First-principles data

Within ωB97M-V//r²SCAN+rVV10, the reaction O-HfI3* + H2S → O-HfI2(SH)* + HI (co-reactant's ligand exchange; following O-H* + HfI4 → O-HfI3* + HI; the grafted Hf is bonded to one O and one OH of the surface) on hydroxylated α-cristobalite SiO2(101) with 4.9 single silanols per nm² (1.63 nm² cell) (remark: r2SCAN+rVV10 missed its lab check on barriers) is found to have an activation barrier from the adsorbed state of 1.09 eV, a transition-state energy relative to the separated reactants of 0.62 eV, an Ea,rev (from adsorbed products) of 0.43 eV and an overall activation energy, largest rise from any state to a later one, with desorption included of 1.09 eV.
The reaction Si-H* + MoO2Cl2 → Si-Cl* + MoHO2Cl (ligand's swap with surface hydrogen) on Si(100)-(2×1), with one H on each dimer atom (1.18 nm² cell) was studied in HSE06-D3(BJ)//r²SCAN+rVV10 with a CCSD(T) cluster correction (remark: not checked against measurements), where its activation barrier from the adsorbed state equals 1.05 eV, its Ea,rev (from adsorbed products) equals 0.68 eV and its overall activation energy, largest rise from any state to a later one, with desorption included equals 1.05 eV.
The reaction SiHCl3(g) + H* → SiHCl2* + HCl(g) (exchange with a surface group; the two bonds swap partners) at a surface Ge atom next to Si on (2×1) phase of H-covered Si(001) (2.36 nm² cell) was studied in RPBE//r²SCAN+rVV10 (remark: not checked against measurements), where its activation barrier from the adsorbed state equals 2.21 eV, its transition-state energy relative to the separated reactants equals 2.45 eV, its Ea,rev (from adsorbed products) equals 1.31 eV and its overall activation energy, largest rise from any state to a later one, with desorption included equals 2.45 eV.
The reaction nPrCOOH → C4H7O2* + H* (nPrCOOH = butanoic acid) on amorphous Al2O3 with 7.2 OH per nm² (1.11 nm² cell) was studied in optB88-vdW//r²SCAN+rVV10 (remark: r2SCAN+rVV10 missed its lab check on barriers; one patch of a glass that a learned potential made; the slab has a lower form), where its Ea from the adsorbed state equals 0.03 eV and its transition-state energy relative to the separated reactants equals -1.53 eV.
Within HSE06-D3(BJ)//r²SCAN+rVV10, the etch step (*N)3SiF + HF(g) → (*N)2SiF2 + *NH (HF breaking the Si-N back bond) on Si3N4 (amorphous, surface F: 4.3 nm⁻², surface NH: 4.3 nm⁻²) (at the Si that starts bonded to F at 1.58, N at 1.73, N at 1.77 and N at 1.80 Å, whose 1.80 Å bond breaks, 1.16 nm² cell) (remark: r2SCAN+rVV10 missed its lab check on barriers; its edge-sharing tetrahedra may be unusually reactive; one patch of a glass that a learned potential made; one site of one small amorphous model; the surface is metastable, as it has a lower form) is found to have an energy barrier from the adsorbed reactants to the transition state of 1.13 eV, a transition-state energy relative to the separated reactants of 0.66 eV and an activation energy of the reverse reaction of 2.57 eV.
The reaction WCl4* → WCl3* + Cl* (further dissociation; following WCl5 → WCl4* + Cl*; the grafted W is bonded to four Mo of the surface) on bare Mo(110) (1.12 nm² cell) was studied in RPBE//r²SCAN+rVV10 (remark: not checked against measurements), where its forward activation energy equals 0.23 eV.
The reaction In (adatom) + Si (top layer) → In (top layer) + Si (adatom) (an adatom's exchange into the top layer) on clean Si(001)-(2×1) under −3.0% biaxial strain (2.22 nm² cell) was studied in r²SCAN+rVV10 (remark: not checked against measurements), where its forward activation energy equals 1.82 eV, its reverse reaction barrier equals 0.65 eV and its overall activation energy, largest rise from any state to a later one equals 1.82 eV.
Within r²SCAN+rVV10, the reaction pyrrole → C4H4N* + H* (by C-H scission, on the surface's metal atoms) on bare TiN(100) surface (1.16 nm² cell) (remark: this method missed its lab check on barriers) is found to have an Ea from the adsorbed state of 1.65 eV and a transition-state energy relative to the separated reactants of 0.85 eV.
Within HSE06-D3(BJ)//r²SCAN+rVV10, the reaction O-H* + Ru(PhEt)(Et-chd) → O-Ru(Et-chd)(PhEt·H)* (Ru(PhEt)(Et-chd) = (1-ethyl-1,4-cyclohexadiene)(ethylbenzene)ruthenium) on Cu2O(100) surface bearing 5.6 bridging OH groups per nm², representing the native oxide of copper (1.43 nm² cell) (remark: r2SCAN+rVV10 missed its lab check on barriers; a lower path may exist; crowded by its periodic images) is found to have an Ea from the adsorbed state of 1.99 eV.
Within r²SCAN+rVV10, the reaction Si-H* + MoO2Cl2 → Si-MoO2Cl* + HCl (ligand exchange on a hydrogen-ended surface) on 4H-SiC(0001), with one H on each top Si atom (0.98 nm² cell) (remark: not checked against measurements; a spin crossing wasn't calculated; on the hexagonally stacked one of this polytype's two terraces; the saddle covers only part of the step) is found to have an activation barrier from the adsorbed state of 1.08 eV and a transition-state energy relative to the separated reactants of 0.81 eV.